- amorphous InGaZnO4, Ga atom (bonded to 5 O at 1.85 to 2.12 Å), defect-free, quenched sample 3: r2SCAN (remark: such values missed their lab check; a learned potential made the glass) quadrupole interaction constant C_Q of the ⁷¹Ga nucleus 16.5 MHz, asymmetry η$_Q$ of the quadrupole coupling tensor 0.44